Computed values

Q: What does LAK on r²SCAN geometries give for an O atom (bonded to 1 In and 2 Ga; 3.02 Å from the defect) at interstitial H (charge -1; as H on metal; nearest metals Zn at 1.7 Å, In at 1.9 Å, Ga at 2.9 Å, In at 3.1 Å and Ga at 3.5 Å) in amorphous InGaZnO4 (cooled at 270 K/ps) (remark: such values missed their lab check; a learned potential made the glass; usually not the lowest form at this charge; includes a lasting rearrangement of the glass)?
A: The C_Q(¹⁷O) is 5.96 MHz.

Q: What does LAK on r²SCAN geometries give for an O atom (bonded to 4 In at 2.13 to 2.47 Å) in amorphous In-Ga-Zn-O (In:Ga:Zn = 4:1:1) (melt-quench model no. 4, without defects) (remark: such values missed their lab check; a learned potential made the glass)?
A: The C_Q(¹⁷O) is 1.69 MHz.

Task: estimate the r2SCAN meta-GGA result for an O atom (bonded to 2 In and 1 Ga at 1.84 to 2.28 Å) in amorphous InGaO_x (In/Ga = 2/1) (melt-quench model no. 1, without defects) (remark: such values missed their lab check; a learned potential made the glass).
Answer: C_Q(¹⁷O) 4.00 MHz and EFG asymmetry parameter η 0.31

Q: What does r2SCAN meta-GGA give for an O atom (bonded to 2 In, 1 Ga and 1 Zn; 2.68 Å from the defect) at an O vacancy holding one H (charge -1; as H on metal; the missing O was bonded to 2 In and 2 Zn; nearest metals Zn at 2.0 Å, In at 2.1 Å, In at 2.3 Å, Zn at 2.4 Å and Ga at 2.7 Å) in amorphous In-Ga-Zn-O (In:Ga:Zn = 2:1:2) (remark: such values missed their lab check; a learned potential made the glass; it may ionize in a larger cell; metals trap two of the electrons, and in HSE06 such forms are almost never as stable as charge +1)?
A: The C_Q(¹⁷O) is 3.42 MHz and the EFG asymmetry parameter η is 0.68.

Task: estimate the HSE06 on r²SCAN geometries result for an O atom (bonded to 3 Ga; 3.40 Å from the defect) at an O vacancy holding one H (charge +1; as H on metal; the missing O was bonded to 3 Ga; nearest metals Ga at 1.7 Å, Ga at 1.9 Å, Ga at 2.1 Å, Ga at 3.3 Å and Ga at 3.4 Å) in amorphous Ga2O3 (remark: such values missed their lab check; a learned potential made the glass).
Answer: C_Q(¹⁷O) 5.55 MHz

Task: estimate the r2SCAN meta-GGA result for an O atom (bonded to 2 In, 1 Ga and 1 Zn; 2.79 Å from the defect) at an O vacancy holding one H (charge -1; as H on metal; the missing O was bonded to 1 In, 1 Ga and 1 Zn; nearest metals In at 2.2 Å, In at 2.6 Å, Ga at 3.3 Å, Zn at 3.6 Å and Ga at 3.8 Å) in amorphous In-Ga-Zn-O (In:Ga:Zn = 2:1:1) (remark: such values missed their lab check; a learned potential made the glass; it may ionize in a larger cell; metals trap two of the electrons, and in HSE06 such forms are almost never as stable as charge +1; includes a lasting rearrangement of the glass).
Answer: C_Q(¹⁷O) -1.11 MHz and EFG asymmetry parameter η 0.58

Task: estimate the LAK on r²SCAN geometries result for an O atom (bonded to 3 In; 3.30 Å from the defect) at interstitial H (charge +1; as a hydroxyl; nearest metals Ga at 2.3 Å, In at 2.6 Å, In at 2.8 Å, In at 3.0 Å and In at 3.0 Å) in amorphous InGaO_x (In/Ga = 3/1) (remark: such values missed their lab check; a learned potential made the glass).
Answer: C_Q(¹⁷O) 3.99 MHz

Q: What does LAK on r²SCAN geometries give for an O atom (bonded to 1 In and 2 Ga; to 1 In and 3 Ga without the defect; 3.88 Å from the defect) at interstitial H (charge -1; as a hydroxyl; nearest metals Ga at 2.3 Å, Zn at 2.5 Å, Ga at 2.8 Å, Zn at 2.8 Å and Ga at 2.9 Å) in amorphous In-Ga-Zn-O (In:Ga:Zn = 1:3:2) (remark: such values missed their lab check; a learned potential made the glass; metals trap two of the electrons, and in HSE06 such forms are almost never as stable as charge +1; the sign means little, as η is near 1)?
A: The C_Q(¹⁷O) is -1.41 MHz.

Task: estimate the HSE06 on r²SCAN geometries result for an O atom (bonded to 1 In and 2 Ga at 1.82 to 2.16 Å) in amorphous In-Ga-Zn oxide (In:Ga:Zn = 1:2:1) (defect-free, quenched sample 1) (remark: such values missed their lab check; a learned potential made the glass).
Answer: C_Q(¹⁷O) 6.11 MHz

Q: What does r²SCAN with semicore states give for an O atom (bonded to 2 In and 2 Zn at 1.94 to 2.42 Å) in amorphous In-Ga-Zn-O (In:Ga:Zn = 5:1:6) (melt-quench model no. 3, without defects) (remark: such values missed their lab check; a learned potential made the glass)?
A: The C_Q(¹⁷O) is -2.78 MHz.

Q: What does r2SCAN meta-GGA give for an O atom (bonded to 2 In, 1 Ga and 1 Zn; 3.10 Å from the defect) at interstitial H (charge -1; as H on metal; nearest metals Zn at 1.7 Å, In at 1.9 Å, Zn at 2.5 Å, Ga at 3.0 Å and In at 3.1 Å) in amorphous In-Ga-Zn-O (In:Ga:Zn = 3:1:1) (remark: such values missed their lab check; a learned potential made the glass; usually not the lowest form at this charge)?
A: The C_Q(¹⁷O) is 2.14 MHz and the EFG asymmetry parameter η is 0.43.

Q: What does LAK on r²SCAN geometries give for an O atom (bonded to 3 In and 1 Zn; 3.02 Å from the defect) at an O vacancy holding two H (charge +2; as one H on metal and a hydroxyl; the missing O was bonded to 2 In and 1 Zn; nearest metals In at 2.0 Å, In at 2.1 Å, Zn at 2.3 Å, In at 3.2 Å and Zn at 3.3 Å) in amorphous In-Ga-Zn-O (In:Ga:Zn = 5:1:3) (remark: such values missed their lab check; a learned potential made the glass)?
A: The C_Q(¹⁷O) is -1.25 MHz.

Q: What does r2SCAN meta-GGA give for an O atom (bonded to 2 Ga; 3.88 Å from the defect) at an O vacancy (charge 0; the missing O was bonded to 2 Ga and 1 Zn; nearest metals Ga at 1.3 Å, Ga at 1.7 Å, Zn at 2.3 Å, Ga at 3.1 Å and Zn at 3.1 Å) in amorphous In-Ga-Zn-O (In:Ga:Zn = 1:3:6) (remark: such values missed their lab check; a learned potential made the glass; the sign means little, as η is near 1)?
A: The C_Q(¹⁷O) is 5.23 MHz and the EFG asymmetry parameter η is 0.99.

Q: What does r²SCAN with semicore states give for an O atom (bonded to 2 In and 1 Zn at 1.85 to 2.09 Å) in amorphous In-Ga-Zn oxide (In:Ga:Zn = 1:1:2) (defect-free, quenched sample 1) (remark: such values missed their lab check; a learned potential made the glass)?
A: The C_Q(¹⁷O) is 5.37 MHz.

Q: What does r2SCAN meta-GGA give for an O atom (bonded to 1 In and 3 Zn; 3.25 Å from the defect) at interstitial H (charge +1; as a hydroxyl; nearest metals Zn at 2.5 Å, Zn at 2.5 Å, In at 2.8 Å, In at 2.9 Å and In at 3.1 Å) in amorphous In-Zn oxide (In:Zn = 1:1) (remark: such values missed their lab check; a learned potential made the glass)?
A: The C_Q(¹⁷O) is -1.99 MHz and the EFG asymmetry parameter η is 0.50.

Task: estimate the r²SCAN with semicore states result for an O atom (bonded to 1 Ga and 3 Zn at 1.91 to 2.02 Å) in amorphous In-Ga-Zn-O (In:Ga:Zn = 3:1:2) (melt-quench model no. 1, without defects) (remark: such values missed their lab check; a learned potential made the glass).
Answer: C_Q(¹⁷O) -1.98 MHz

Task: estimate the r2SCAN meta-GGA result for an O atom (bonded to 1 Ga and 3 Zn; 3.34 Å from the defect) at interstitial H (charge -1; as a hydroxyl; nearest metals Ga at 2.4 Å, Zn at 2.5 Å, Zn at 2.6 Å, Ga at 2.8 Å and Ga at 3.0 Å) in amorphous In-Ga-Zn-O (In:Ga:Zn = 1:1:4) (remark: such values missed their lab check; a learned potential made the glass; it may ionize in a larger cell; metals trap two of the electrons, and in HSE06 such forms are almost never as stable as charge +1).
Answer: C_Q(¹⁷O) -3.98 MHz and EFG asymmetry parameter η 0.58

Q: What does HSE06 on r²SCAN geometries give for an O atom (of a hydroxyl; neighbours Zn at 2.04 Å (which has 4 O), In at 2.17 Å (6 O), In at 2.24 Å (5 O); H at 0.979 Å; 0.98 Å from the defect) at interstitial H (charge +1; as a hydroxyl; nearest metals Zn at 2.5 Å, In at 2.5 Å, In at 2.7 Å, In at 2.7 Å and In at 2.8 Å) in amorphous In-Zn oxide (In:Zn = 1:2) (remark: such values missed their lab check; a learned potential made the glass)?
A: The C_Q(¹⁷O) is -5.79 MHz and the EFG asymmetry parameter η is 0.39.

Q: What does LAK on r²SCAN geometries give for an O atom (bonded to 4 In; 2.58 Å from the defect) at an O vacancy (charge +2; the missing O was bonded to 3 In; nearest metals In at 2.2 Å, In at 2.4 Å, In at 2.6 Å, In at 3.2 Å and Zn at 3.3 Å) in amorphous InZnO_x (In/Zn = 2/1) (remark: such values missed their lab check; a learned potential made the glass; the sign means little, as η is near 1)?
A: The C_Q(¹⁷O) is -2.65 MHz.

Task: estimate the r²SCAN with semicore states result for an O atom (bonded to 4 In at 2.14 to 2.33 Å) in amorphous In-Ga-Zn-O (In:Ga:Zn = 10:1:1) (melt-quench model no. 1, without defects) (remark: such values missed their lab check; a learned potential made the glass).
Answer: C_Q(¹⁷O) 1.24 MHz

Q: What does LAK on r²SCAN geometries give for an O atom (bonded to 2 In and 1 Zn; to 2 In, 1 Ga and 1 Zn without the defect; 2.61 Å from the defect) at an O vacancy holding one H (charge -1; as H on metal; the missing O was bonded to 2 In, 1 Ga and 1 Zn; nearest metals In at 1.5 Å, In at 1.8 Å, In at 2.6 Å, In at 2.8 Å and Ga at 3.4 Å) in amorphous In-Ga-Zn oxide (In:Ga:Zn = 2:3:1) (remark: such values missed their lab check; a learned potential made the glass; metals trap two of the electrons, and in HSE06 such forms are almost never as stable as charge +1)?
A: The C_Q(¹⁷O) is 4.25 MHz.

Task: estimate the r2SCAN meta-GGA result for an O atom (bonded to 3 Ga; 2.66 Å from the defect) at an O vacancy (charge +2; the missing O was bonded to 2 In and 1 Ga; nearest metals In at 2.2 Å, In at 2.4 Å, Ga at 2.8 Å, Ga at 3.1 Å and Ga at 3.4 Å) in amorphous In-Ga oxide (In:Ga = 1:1) (remark: such values missed their lab check; a learned potential made the glass; includes a lasting rearrangement of the glass).
Answer: C_Q(¹⁷O) 4.50 MHz and EFG asymmetry parameter η 0.31

Task: estimate the HSE06 on r²SCAN geometries result for an O atom (bonded to 4 In and 1 Zn; 3.47 Å from the defect) at an O vacancy holding one H (charge -1; as H on metal; the missing O was bonded to 3 In; nearest metals In at 1.9 Å, In at 2.0 Å, In at 2.4 Å, In at 2.7 Å and Zn at 4.0 Å) in amorphous InZnO_x (In/Zn = 5/1) (remark: such values missed their lab check; a learned potential made the glass; the structure isn't a minimum in HSE06; it may ionize in a larger cell; metals trap two of the electrons, and in HSE06 such forms are almost never as stable as charge +1; the sign means little, as η is near 1).
Answer: C_Q(¹⁷O) 1.55 MHz

Task: estimate the HSE06 on r²SCAN geometries result for an O atom (bonded to 1 In, 1 Ga and 2 Zn; 3.33 Å from the defect) at an O vacancy (charge 0; the missing O was bonded to 1 In and 1 Ga; nearest metals Ga at 1.6 Å, In at 1.7 Å, Ga at 2.8 Å, Zn at 3.0 Å and Ga at 3.7 Å) in amorphous In-Ga-Zn oxide (In:Ga:Zn = 1:4:1) (remark: such values missed their lab check; a learned potential made the glass).
Answer: C_Q(¹⁷O) -2.80 MHz

Q: What does r2SCAN meta-GGA give for an O atom (bonded to 3 In; 3.09 Å from the defect) at interstitial H (charge -1; as H on metal; nearest metals In at 1.8 Å, Ga at 2.3 Å, Ga at 2.7 Å, Zn at 2.8 Å and Zn at 3.0 Å) in amorphous In-Ga-Zn-O (In:Ga:Zn = 4:2:3) (remark: such values missed their lab check; a learned potential made the glass; usually not the lowest form at this charge)?
A: The C_Q(¹⁷O) is 5.13 MHz and the EFG asymmetry parameter η is 0.37.

Q: What does r2SCAN meta-GGA give for an O atom (bonded to 3 Ga at 1.82 to 1.97 Å) (the higher in coupling of 2 such) in amorphous InGaO_x (In/Ga = 1/5) (melt-quench model no. 2, without defects) (remark: such values missed their lab check; a learned potential made the glass)?
A: The C_Q(¹⁷O) is 5.71 MHz and the EFG asymmetry parameter η is 0.07.